Computed values

Q: What does r²SCAN give for Ni₄Zr₃Ge₄ (Immm) (under +3% shear between [100] and [010])?
A: The ⟨dNN⟩ is 2.483 Å, the minimum first-shell distance around Ni is 2.373 Å and the longest Ni–X distance (X = first-shell neighbor) is 2.889 Å.

Task: estimate the r²SCAN result for Mn₄C (Pm3̄m) (using the Mn₄N cell parameters).
Answer: ⟨dNN⟩ 2.157 Å and average C-site bond length (6 nearest neighbors) 1.992 Å